DFT results

Task: estimate the harmonic transition-state theory on optB88-vdW//rev-vdW-DF2 result for the reaction H2O* → OH* + H* on Rh(111) precovered with 1.9 acac per nm² (1.57 nm² cell, acac: acetylacetonate) (remark: the same calculation in rev-vdW-DF2 missed its lab check on clean surfaces' barriers; any barrier to entering the layer is left out).
Answer: log₁₀ of the reaction probability per gas-surface collision at 300 °C, without blocking by the layer -4.0

Q: What does harmonic transition-state theory on RPBE//rev-vdW-DF2 give for the decomposition of surface-bound MoO₂I₂ to surface-bound MoOI₂ and O on Mo(110) with 5.3 coadsorbed I atoms per nm² (surface cell area 1.12 nm²) (remark: the barrier may be too high, as the path starts above the reactants' lowest state; the layer rearranges into a higher form than its reference, and a lower one may exist; may be too fast, as any rise to the separated fragments isn't counted)?
A: The log₁₀ of the reaction probability per gas-surface collision at 300 °C, without blocking by the layer is -12.4.

Q: What does harmonic transition-state theory on r2SCAN+rVV10//rev-vdW-DF2 give for the reaction SiH3N(CH3)2* → SiH2N(CH3)2* + H* on Co/Si-terminated CoSi(100) precovered with 4.3 PF3 per nm² (1.17 nm² cell) (remark: the same calculation in rev-vdW-DF2 missed its lab check on clean surfaces' barriers; the slab's lower magnetic state isn't used; may be too fast, as any rise to the separated fragments isn't counted)?
A: The log₁₀ of the reaction probability per gas-surface collision at 300 °C, without blocking by the layer is 0.0.

Q: What does harmonic transition-state theory on optB88-vdW//rev-vdW-DF2 give for the Ir(211) surface step H₂O(a) → OH(a) + H(a) (1.6 MeCp/nm² preadsorbed) (surface cell area 1.82 nm²) (remark: the same calculation in rev-vdW-DF2 missed its lab check on clean surfaces' barriers; any barrier to entering the layer is left out)?
A: The log₁₀ of the reaction probability per gas-surface collision at 300 °C, without blocking by the layer is -1.4.

Q: What does harmonic transition-state theory on RPBE//rev-vdW-DF2 give for the reaction Ru(acac)3* → Ru(acac)2* + acac* on Ru(10-15) precovered with 10.6 B per nm² (1.69 nm² cell, acac: acetylacetonate) (remark: the surface itself rearranges; the search may have missed a lower arrangement of the layer; DFT didn't follow the whole path; may be too fast, as any rise to the separated fragments isn't counted)?
A: The log10 of the reaction probability per incident gas molecule at 300 °C is -14.8.

Q: What does harmonic transition-state theory on optB88-vdW//rev-vdW-DF2 give for SiH₂I₂* dissociation to SiHI₂* + H* over Cl-precovered (10.3 nm⁻²), Si-terminated C54-TiSi₂(111) (surface cell area 1.36 nm²) (remark: the same calculation in rev-vdW-DF2 missed its lab check on clean surfaces' barriers; the layer has a lower arrangement that the search missed; the surface itself rearranges; counts from the reactant's rearranged layer; may include a further rebuilding of the surface; the barrier may be too low, as DFT didn't follow the whole path)?
A: The log₁₀ of the reaction probability per gas-surface collision at 300 °C, without blocking by the layer is -12.7.

Q: What does harmonic transition-state theory on optB88-vdW//rev-vdW-DF2 give for SiCl₄(a) → SiCl₃(a) + Cl(a) on Si-terminated t-MoSi₂(112) predosed to a coverage of 5.6 I atoms/nm² (surface cell area 1.24 nm²) (remark: the same calculation in rev-vdW-DF2 missed its lab check on clean surfaces' barriers; the barrier may be too high, as the path starts above the reactants' lowest state; the surface itself rearranges; the layer rearranges into a higher form than its reference, and a lower one may exist; the search may have missed a lower arrangement of the layer; may be too fast, as any rise to the separated fragments isn't counted)?
A: The log₁₀ of the reaction probability per gas-surface collision at 300 °C, without blocking by the layer is -19.3.

Q: What does harmonic transition-state theory on optB88-vdW//rev-vdW-DF2 give for the reaction AlH3(N(CH3)3)* → AlH2(N(CH3)3)* + H* on Al/Ni-terminated NiAl(110) precovered with 2.4 dmap per nm² (1.64 nm² cell, dmap: 1-dimethylamino-2-propoxide) (remark: the same calculation in rev-vdW-DF2 missed its lab check on clean surfaces' barriers; the layer has a lower arrangement that the search missed; any barrier to entering the layer is left out; may be too fast, as any rise to the separated fragments isn't counted)?
A: The log₁₀ of the reaction probability per gas-surface collision at 300 °C, without blocking by the layer is 0.0.

Task: estimate the harmonic transition-state theory on r2SCAN+rVV10//rev-vdW-DF2 result for the reaction AlH3(N(CH3)3)* → AlH3* + N(CH3)3* on Al/Sc-terminated Al3Sc(111) precovered with 3.4 N(CH3)2 per nm² (1.16 nm² cell) (remark: the same calculation in rev-vdW-DF2 missed its lab check on clean surfaces' barriers; the layer rearranges into a higher form than its reference, and a lower one may exist; only an estimate, as no saddle converged; may be too fast, as any rise to the separated fragments isn't counted).
Answer: log₁₀ of the reaction probability per gas-surface collision at 300 °C, without blocking by the layer -3.7

Q: What does harmonic transition-state theory on rev-vdW-DF2 give for the reaction Cu(P(CH3)3)(Cp)* → Cu(P(CH3)3)* + (Cp)* on Al-terminated θ-CuAl2(001) precovered with 21.9 Cu per nm² (surface cell area 1.83 nm²) (remark: this method missed its lab check on clean surfaces' barriers; the layer has a lower arrangement that the search missed; the saddle has no imaginary mode on a rigid slab; the layer is metastable; may be too fast, as any rise to the separated fragments isn't counted)?
A: The log10 of the reaction probability per incident gas molecule at 300 °C is 0.0.